Computed values

| Compound | Space group | System | Theory | Remark | Result |
|---|---|---|---|---|---|
| beta1-K2ThF6 | - | Ba(K), 1 out of 12 | r²SCAN | - | total magnetic moment per cell 1 Bohr magnetons; largest single-site spin moment (m_max) 0.102 Bohr magnetons |
| Zr8C3N4O | R-3m | Ge(C), 1 out of 6 | r²SCAN | - | a 6.631 angstrom; lattice parameter c 16.23 angstrom; doped-site bond distance d_avg, averaged over the 6 nearest neighbours 2.497 angstrom; change in average atomic volume 3.536 % |
| InGaAl5P7 | R3m | neutral Vac(Al) (site 4 of 5), periodic cell with 42 atoms | r²SCAN | doubtful: the moment doesn't fit the electron count, so bands are partly filled on this k-mesh | total magnetic moment per cell 2.777 Bohr magnetons; largest single-site spin moment (m_max) 0.294 Bohr magnetons |
| cesium ozonide (010) surface | P2_1/c | 9.0 Å slab | GGA-PBEsol | doubtful: the cell's symmetry or starting geometry may have kept it from a lower structure | work function 3.85 eV |